According to PBEsol, InGa4P2Sb3 in R3m has a lowest zone-center optical phonon frequency (negative if imaginary) of 32.86 1/cm.

According to SevenNet-0+D3(BJ) (machine-learned potential), KRb₃Sr₄Bi₄ in I4mm, no. 107 (under biaxial strain of +3.6% in the (001) plane, other dimensions fixed) (remark: doubtful: it relaxed to a cell whose proportions differ from the given one's by over 8%) has a lowest zone-center optical phonon frequency (negative if imaginary) of 35.50 1/cm.

According to r²SCAN, La2Rh4NiPdB2 in I4/mmm has a lowest zone-center optical phonon frequency (negative if imaginary) of 44.82 1/cm.

According to PBEsol, Cs3NaMoWO8 in P3m1 (+1% biaxial strain in the (0001) plane, other dimensions held) has a lowest zone-center optical phonon frequency (negative if imaginary) of 22.65 1/cm, a mean clamped-ion dielectric constant of 2.861, a zero-frequency electronic refractive index (directional average) of 1.692 and an extraordinary minus ordinary refractive index of 0.040.

At the r²SCAN level, ClCs$_2$I$_3$Mg in Immm shows a lowest zone-center optical phonon frequency (negative if imaginary) of 27.05 1/cm, a mean clamped-ion dielectric constant of 3.081 and a zero-frequency electronic refractive index (directional average) of 1.755.

At the MACE-MPA-0 (machine-learned potential) level, CuIr in R$\bar{3}$m shows a lowest zone-center optical phonon frequency (negative if imaginary) of 109.6 1/cm.

According to SevenNet-0+D3(BJ) (machine-learned potential), LuSeCl in F-43m has a lowest zone-center optical phonon frequency (negative if imaginary) of 118.5 1/cm.

According to GFN1-xTB (tight binding), RePd8 in I4/mmm has a lowest zone-center optical phonon frequency (negative if imaginary) of -32.11 1/cm.